Computed values

Calculations on NaLi$_2$TaSSe$_3$ (Cm) with LDA (remark: doubtful: it includes the strain energy of another functional's geometry) yield an energy of mixing from Li3TaSSe3 and Na3TaSSe3 in the R3m structure of -3.637 meV/atom.
With HSE06, we obtain for Na$_2$LiTaSSe$_3$ (Cm) (remark: doubtful: it includes the strain energy of another functional's geometry) an energy of mixing from Li3TaSSe3 and Na3TaSSe3 in the R3m structure of -3.839 meV/atom.